Computed values

compound	symmetry	system	method	remark	result
Nb5Zn	P-62m	on the lattice of Zr5Zn	DFT (r2SCAN)	-	lowest optical phonon at the zone centre (negative if imaginary) -70.82 cm⁻¹
MgO	P42/mnm, No. 136	-	DFT (LDA)	-	lowest optical phonon at the zone centre (negative if imaginary) 103.7 cm⁻¹
NiCuP2	P-3m1, No. 164	-	GAM	-	lowest optical phonon at the zone centre (negative if imaginary) 33.56 cm⁻¹
Ta4C	I41/amd	-	PET-OMAD-S (machine-learned potential)	-	lowest optical phonon at the zone centre (negative if imaginary) 49.77 cm⁻¹
BiSbSeTe2	P2/m, No. 10	uniaxially strained by -0.75% along [010]	rVV10	-	lowest optical phonon at the zone centre (negative if imaginary) 39.21 cm⁻¹
rock-salt BaO	-	applied [001]–[110] shear of +1.5%	DFT (r2SCAN)	-	lowest optical phonon at the zone centre (negative if imaginary) 104.0 cm⁻¹
W2C	I4/mcm, No. 140	-	PET-OMat-S (machine-learned potential)	-	lowest optical phonon at the zone centre (negative if imaginary) 108.3 cm⁻¹
VPd7	Fm-3m, No. 225	-	DFT (PBEsol)	-	lowest optical phonon at the zone centre (negative if imaginary) 45.32 cm⁻¹
gamma-CsPbI3	-	+1% biaxial (001) strain at constant perpendicular cell length	hybrid DFT (HSE06)	-	lowest optical phonon at the zone centre (negative if imaginary) 14.15 cm⁻¹
WPtHg	P4/nmm, No. 129	at the lattice parameters of WPtAg	DFT (PBEsol)	-	lowest optical phonon at the zone centre (negative if imaginary) 26.46 cm⁻¹
3R-LaCuO2	-	(0001)-plane biaxial strain: -1.2%	DFT (r2SCAN)	-	lowest optical phonon at the zone centre (negative if imaginary) 116.0 cm⁻¹
hexagonal Gd2O3	P-3m1, No. 164	-3.6% biaxial (10-10) strain at constant perpendicular cell length	DFT (PBEsol)	-	lowest optical phonon at the zone centre (negative if imaginary) 114.8 cm⁻¹
TaCr7	I4/mmm, No. 139	-	DFT (PBEsol)	-	lowest optical phonon at the zone centre (negative if imaginary) 148.4 cm⁻¹
VPd2	Cmcm, No. 63	-	hybrid DFT (HSE06)	doubtful	lowest optical phonon at the zone centre (negative if imaginary) -276.3 cm⁻¹
brownmillerite Sr2In2O5	-	(100)-plane biaxial strain: -1.2%	DFT (PBEsol)	-	lowest optical phonon at the zone centre (negative if imaginary) 57.79 cm⁻¹
BaHN	I4mm, No. 107	-	optB88-vdW	-	lowest optical phonon at the zone centre (negative if imaginary) 172.4 cm⁻¹
SiSn	P63mc	-1% biaxial strain in the (0001) plane	DFT (PBEsol)	-	lowest optical phonon at the zone centre (negative if imaginary) 34.67 cm⁻¹
Zn7S2Te5	R3m	-	DFT (r2SCAN)	-	lowest optical phonon at the zone centre (negative if imaginary) 26.16 cm⁻¹; mean lattice thermal conductivity at 300 K 6.243 W/(m K); lattice thermal conductivity across the c axis at 300 K 6.405 W/(m K); lattice thermal conductivity along the c axis at 300 K 5.919 W/(m K); mean lattice thermal conductivity at 300 K with a single isotope of each element 6.390 W/(m K)
Ta2Ti2Ru	I4/mmm	-	DFT (r2SCAN)	-	lowest optical phonon at the zone centre (negative if imaginary) 97.43 cm⁻¹
Hg2Cd4S3Se3	P3m1	-	SevenNet-0 (machine-learned potential)	-	lowest optical phonon at the zone centre (negative if imaginary) 18.04 cm⁻¹
Sn2GeSi	P-4m2, No. 115	-	GFN1-xTB (tight binding)	-	lowest optical phonon at the zone centre (negative if imaginary) 17.89 cm⁻¹
HfTiZnGa	I-4m2	-	DFT (PBEsol)	-	lowest optical phonon at the zone centre (negative if imaginary) 155.5 cm⁻¹
Na5H4F	R-3m, No. 166	-	DFT (PBEsol)	-	lowest optical phonon at the zone centre (negative if imaginary) 72.92 cm⁻¹; mean electronic relative permittivity 2.916; long-wavelength refractive index (mean over directions) 1.708; birefringence (extraordinary less ordinary index) -0.041
ZrNbSe2Te2	P2/m, No. 10	-	rVV10	-	lowest optical phonon at the zone centre (negative if imaginary) 84.87 cm⁻¹